Compound  Case  Method  Remark  Result
interstitial N in the Ti(0001) subsurface  N coverage of 1.9 atoms/nm², most favorable site at most 2.15 Å beneath the surface  rev-vdW-DF2  magnetic, but relaxed without spin  largest atomic displacement in the host lattice 0.19 Å; host-lattice strain energy 0.18 eV
atomic S adsorbed on stepped Ru(10-15)  1.0 sulfur atoms per square nanometre, energetically most favourable site  rev-vdW-DF2  -  largest atomic displacement in the host lattice 0.04 Å; host-lattice strain energy 0.07 eV
transition state for diffusion of H into the Mo/Si-terminated tetragonal MoSi2(110) surface  weakest-bound H_ads of 5 per cell (9.3 atoms nm⁻²), between its minimum-energy sites on the surface and in the first 2.15 Å below, coadsorbates staying on the surface  rev-vdW-DF2  -  maximum host-atom displacement induced by all H atoms in the cell 0.53 Å; total host strain energy E_strain from all H atoms in the cell 0.64 eV
N-terminated ε-TaN(10-11) slab with O in a subsurface interstitial position  weakest-bound O at 4.8 atoms/nm² (4/cell), most stable site at 2.15–4.3 Å depth, others still adsorbed  rev-vdW-DF2  -  maximum host-atom displacement induced by all O atoms in the cell 0.14 Å; total host strain energy E_strain from all O atoms in the cell 0.92 eV
O/Ti₅Si₃(0001) (Si–Ti-terminated surface)  most favorable site of the most weakly adsorbed atom at a surface coverage of 10.4 O atoms per nm² (5 per supercell), the rest left on the surface  rev-vdW-DF2  metastable, as a structure with one of the layer's atoms under the surface lies lower  maximum host-atom displacement induced by all O atoms in the cell 0.37 Å; total host strain energy E_strain from all O atoms in the cell 0.92 eV
the transition state for diffusion of H into the Al-terminated Al3Ti(110) surface  the most weakly bound atom of an adsorbed layer of 10.0 H atoms/nm² (7 per cell), with the others left on the surface, between its most stable site on the surface and that up to 2.15 Å deep  rev-vdW-DF2  -  maximum host-atom displacement induced by all H atoms in the cell 0.47 Å; total host strain energy E_strain from all H atoms in the cell 0.89 eV
O adsorbed on Ir(111)  most favorable site of the most weakly adsorbed atom at a surface coverage of 15.5 O atoms per nm² (9 per supercell), the rest left on the surface  rev-vdW-DF2  metastable, as a structure with a displaced host atom lies lower  maximum host-atom displacement induced by all O atoms in the cell 0.08 Å; total host strain energy E_strain from all O atoms in the cell 0.21 eV
interstitial B beneath the Si-terminated (011) surface of MnP-type RhSi  cell convention b < a < c, B, 1.3 nm⁻², most stable site with depth d ≤ 2.15 Å  rev-vdW-DF2  metastable, as a structure with a displaced host atom lies lower  largest atomic displacement in the host lattice 0.29 Å; host-lattice strain energy 0.70 eV